We ran HSE06 hybrid DFT on Al-site vanadium in wurtzite aluminum nitride (charge -1, spin 3/2, about C1 symmetry, nucleus: Al with 4 N at 1.83 to 1.91 Å, 3.12 Å from the atom with the most spin) (remark: the isotropic part lacks core polarization) and found that its a_iso(²⁷Al) is 7.92 MHz and its ²⁷Al dipolar hyperfine coupling b (A∥ = a_iso + 2b) is 0.54 MHz.
When Al-site Os in alpha-alumina (charge +3, spin 1, about C1 symmetry, nucleus: Al with 6 O at 1.79 to 2.10 Å, 2.92 Å from the atom with the most spin) is calculated with r²SCAN on HSE06 geometries (remark: the isotropic part lacks core polarization), the a_iso(²⁷Al) is 8.71 MHz and the ²⁷Al dipolar hyperfine coupling b (A∥ = a_iso + 2b) is 1.16 MHz.